Computed values

Task: estimate the r²SCAN+rVV10 result for MoO2Cl2 adsorbed on bare Si0.5Ge0.5(100), with buckled dimers (p(2×2)) (coverage 0.82 per nm², intact) (remark: one random arrangement of the alloy; at best metastable, as a reacted form is lower in r2SCAN+rVV10).
Answer: net Bader charge of the adsorbate -1.04 e and adsorption-induced change in vacuum level, ΔE_vac 0.20 eV

Task: estimate the transition-state theory on r²SCAN+rVV10 result for the reaction O-H* + Hf(MeCp)2Me(OMe) → O-Hf(MeCp)2(OMe)* + CH4 (Hf(MeCp)2Me(OMe) = methoxo(methyl)bis(methylcyclopentadienyl)hafnium) at a full inhibitor layer of acetic acid (bound by AcOH + OH* → C2H3O2* + H2O; 6.7 per nm²), less one molecule per cell, on non-crystalline HfO2 with 6.7 surface OH groups per square nanometer (1.19 nm² surface unit cell, gas-phase pressure of 10 Pa) (remark: not checked against measurements; a lower path may exist; a spectator ligand has slipped on or left its metal; a surface atom is drawn up, over an unknown barrier; an unconfirmed saddle; one patch of a glass that a learned potential made; with estimated vibrations).
Answer: log₁₀ of the net reaction rate per surface site (s⁻¹) at 150 °C, side reactions ignored -16.4, log₁₀ of the net reaction rate per surface site (s⁻¹) at 250 °C, side reactions ignored -14.2 and log₁₀ of the net reaction rate per surface site (s⁻¹) at 350 °C, side reactions ignored -12.7